Computed values

According to r2SCAN+rVV10, Lu₂Pt₂BiSb [I-42d] has a bulk modulus of 113 GPa.

According to HSE06 with spin-orbit coupling, PbAl₉P₉Te₂S₃₆ [P1] has a share of the conduction edge's spins on one axis in HSE06 of 100 %, a spin splitting at the conduction edge in HSE06 of 387 meV, a band gap with spin-orbit coupling in HSE06 of 1.50 eV, a share of the valence edge's spins on one axis in HSE06 of 92 %, a spin splitting at the valence edge in HSE06 of 60 meV and a linear coefficient of the valence edge's spin splitting in HSE06 of 0.40 eV Å.

According to HSE06 hybrid DFT, Pb2UO2(PO4)2 [P-1] has a net moment of 0.00 μB/atom.

According to r2SCAN meta-GGA, beta-Nb₂C [P-31m] has a bulk modulus of 251 GPa.

At the r2SCAN meta-GGA level, Sc3BiSb2 [Immm] shows a volume of 26.0 Å³/atom.

At the r2SCAN+U level, Cu3Nb2O8 [P-1] shows a shear modulus of 55 GPa and a Young's modulus of 143 GPa.

According to r2SCAN meta-GGA, LiRu₂Si [Fm-3m] has a calculated band gap of 0.00 eV.

At the GGA-PBEsol level, RbCrN₂ [Fd-3m] shows a bulk modulus of 121 GPa.

According to r2SCAN meta-GGA, a (100) slab of AlGe₂As [I-42d] has an ionization energy of 4.83 eV.

According to r2SCAN+rVV10, for the best-conducting or the mean polarisation, K₂In₂BiAs [P4mm] (remark: above a zero of ε1 at 1.49 eV that is too damped to count) has an energy of the lowest plasmon for the best-conducting or the mean polarisation of 10.39 eV.

At the r2SCAN+rVV10 level, ordered GaTiTa₀.₇₅Nb₀.₂₅O₆ [Pm] shows an energy of formation of -2.92 eV/atom.

At the HSE06 hybrid DFT level, K₃NaO [Pm-3m] shows a calculated least direct gap of 0.82 eV.